Calculated properties

With ωB97M-V//ωB97X-D3(BJ), we obtain for gaseous VH(NHMe)3 (name: hydridotris(methylamido)vanadium) (remark: not checked against measurements; unsure, as CCSD(T) disagrees) a VIE of 7.23 eV and a first adiabatic ionization energy of 6.53 eV. With LDA, we obtain for cation-codoped polar orthorhombic HfO$_{2}$ containing Y (6.25% of cation sites) and Ta (6.25% of cation sites) ((001) epitaxial film, 0% biaxial strain, alloy modeled by one Hf$_{28}$Y$_{2}$Ta$_{2}$O$_{64}$ SQS, polarization reversal of 32 formula units along the lowest path found without constraints) (remark: not checked against measurements) a transition-state energy for polarization switching, relative to the initial polar state of 36.9 meV per formula unit.